Calculated properties

Formula & Symmetry & Method & Band-gap shift per unit pressure [meV/GPa] & Calculated dE_g/d ln V [eV] & Calculated derivative of the smallest direct gap with respect to ln V [eV] & Bulk modulus B [GPa] \\
\hline
GeSi & C2/m & r2SCAN meta-GGA & 6.1 & -0.48 & 0.10 & 78.8 \\